{"formula": "ordered Mg₀.₅Zn₀.₅O", "sg": "#166", "xc": "SevenNet-0 (machine-learned potential)", "energy relative to the Cm structure [meV/atom]": 33.66}